Calculated properties

Calculations on cubic Laves phase Co₂Y (Fd3̄m, #227) with DFT (PBEsol) yield a resistivity ρ at 300 K of 39.0 micro-ohm cm.
Calculations on Nb2Cr3Al (R-3m) with r2SCAN meta-GGA yield a resistivity ρ at 300 K of 19.0 micro-ohm cm.
With r2SCAN meta-GGA, we obtain for rhombohedral NiCoSi₄ (R3̄m, #166) a resistivity ρ at 300 K of 6.4 micro-ohm cm.
Calculations on PtTe2 (P-3m1) with PBEsol with spin–orbit coupling yield a resistivity ρ at 300 K of 21.0 micro-ohm cm.
Calculations on tetragonal Ru₃Nb₂Ca (P4/mmm, #123) with r2SCAN meta-GGA yield a resistivity ρ at 300 K of 33.0 micro-ohm cm.
With PBEsol with spin–orbit coupling, we obtain for In2Te (P-3m1) a resistivity ρ at 300 K of 27.0 micro-ohm cm.
Calculations on Ag9ZnIn2 (P4/mmm) with r2SCAN meta-GGA yield a resistivity ρ at 300 K of 6.9 micro-ohm cm.
Calculations on tetragonal Cu₄KS₃ (P4/mmm, #123) with r2SCAN meta-GGA yield a resistivity ρ at 300 K of 78.0 micro-ohm cm. Experiment gives it a resistivity of 250 μΩ cm (298 K).
Calculations on TiTaC2 (P4/mmm) with PBEsol with spin–orbit coupling yield a resistivity ρ at 300 K of 14.0 micro-ohm cm.
Calculations on cubic NiGe₂ (Fm3̄m, #225) with r2SCAN meta-GGA yield a resistivity ρ at 300 K of 12.0 micro-ohm cm.
With r2SCAN meta-GGA, we obtain for rhombohedral Zr₂B (R3̄m, #166) a resistivity ρ at 300 K of 42.0 micro-ohm cm.
With r2SCAN meta-GGA, we obtain for orthorhombic GaPdLa (Pnma, #62) a resistivity ρ at 300 K of 79.0 micro-ohm cm.
Calculations on Sc4Bi3Te (Cmmm) with r2SCAN meta-GGA yield a resistivity ρ at 300 K of 25.0 micro-ohm cm.
With DFT (PBEsol), we obtain for orthorhombic Re₄NdSi₂ (Pnnm, #58) a resistivity ρ at 300 K of 64.0 micro-ohm cm.
With r2SCAN meta-GGA, we obtain for LiYCu2P2 (P-3m1) a resistivity ρ at 300 K of 40.0 micro-ohm cm.
Calculations on cubic SnSc₃B (Pm3̄m, #221) with PBEsol with spin–orbit coupling yield a resistivity ρ at 300 K of 59.0 micro-ohm cm.
With r2SCAN meta-GGA, we obtain for TiP-type HfP a resistivity ρ at 300 K of 28.0 micro-ohm cm.
Calculations on NaZn13-type Co₁₃La with DFT (PBEsol) yield a resistivity ρ at 300 K of 18.0 micro-ohm cm.
With PBEsol with spin–orbit coupling, we obtain for cubic AuPt₄Y (F4̄3m, #216) a resistivity ρ at 300 K of 49.0 micro-ohm cm.
Calculations on Cu3Au-type InMg₃ with r2SCAN meta-GGA yield a resistivity ρ at 300 K of 6.3 micro-ohm cm.
Calculations on Mg2PtAg (Fm-3m) with PBEsol with spin–orbit coupling yield a resistivity ρ at 300 K of 5.5 micro-ohm cm.
Calculations on orthorhombic Sn₇La₃ (Cmmm, #65) with r2SCAN meta-GGA yield a resistivity ρ at 300 K of 83.0 micro-ohm cm.
With r2SCAN meta-GGA, we obtain for tetragonal NbTi₂Si₂ (P4/mbm, #127) a resistivity ρ at 300 K of 19.0 micro-ohm cm.
With PBEsol with spin–orbit coupling, we obtain for hexagonal ordered ZrSb₀.₅P₀.₅ (P6₃/mmc, #194) a resistivity ρ at 300 K of 30.0 micro-ohm cm.